Zintl phase sodium thallide, +3% biaxial strain in the (110) plane / optB86b-vdW / density of states within about 0.2 eV of the Fermi level: 0.398 states/eV per atom / mean Fermi velocity: 6.469 10⁵ m/s / energy relative to the unstrained cell: 4.965 meV/atom / mean in-plane stress, positive in tension: 1.037 GPa